First-principles data

When HNEtMe adsorbed on bare Ir(111) (coverage 0.98 per nm², intact) is calculated with rev-vdW-DF2, the shortest bond from adsorbate N to surface Ir is 2.21 Å.